Compound	Symmetry	System	Method	Result
trigonal C3NbTaTi	P-3m1	-	HSE06	wavenumber of the lowest-lying optical phonon at the Brillouin zone centre (negative if imaginary) 80.88 cm^-1
ZnO	P3m1	+2.4% biaxial strain in the (0001) plane	r2SCAN	wavenumber of the lowest-lying optical phonon at the Brillouin zone centre (negative if imaginary) 59.92 cm^-1
tetragonal CN3NbTi3	P4/mmm	-	GFN1-xTB (tight binding)	wavenumber of the lowest-lying optical phonon at the Brillouin zone centre (negative if imaginary) 174.3 cm^-1
rhombohedral AlSbTeZn	R3m	-	r2SCAN	wavenumber of the lowest-lying optical phonon at the Brillouin zone centre (negative if imaginary) 48.39 cm^-1; ε_∞ (isotropic average) 9.059; directionally averaged long-wavelength refractive index 3.010